Q: What does rev-vdW-DF2 give for the surface step CH2ICO* + O* → CHICO* + OH* on the (0001) face of ruthenium (remark: the barrier may be too low, as DFT didn't follow the whole path; a reactant or product has no intact minimum)?
A: The stretched C-H bond length in the TS geometry (bond breaking) is 1.60 Å, the H-O separation at the saddle point for the nascent bond is 1.10 Å, the magnitude of the imaginary vibrational wavenumber at the saddle point, slab kept rigid is 467 cm-1 and the q_Bader(ads) at the TS is -1.17 e.